Simulation summary

According to r2SCAN0, CsAl2F7 (P2/m) has a calculated minimum vertical gap between the valence and conduction bands of 10.72 eV, a density of 3.62 g/cc and an energy relative to the most stable decomposition products of 39 meV/atom.